[r2SCAN] As1 Bi1 Ca2 K2 (space group P4mm), (001) biaxial strain, ε_∥ = +1.5%, ε_⊥ = 0: softest optical mode frequency at q = 0 (negative if unstable) = 39.12 cm⁻¹, average ε_∞ = 5.777, orientationally averaged refractive index in the long-wavelength limit = 2.404
[MS-B86bl] Ge1 Ir1 Ti1 (space group P-6m2): enthalpy of formation = -0.78 eV per atom
[PBEsol] LaCoSi (space group I41md) (remark: without LO-TO splitting): highest phonon wavenumber at q = 0 (without LO–TO splitting) = 334 cm⁻¹
[r2SCAN] Pt3 Ta1 Zn2 (space group P4/mmm), in the unit cell of VPt3Zn2: average DOS within approximately ±0.2 eV of the Fermi level = 0.306 states/eV per atom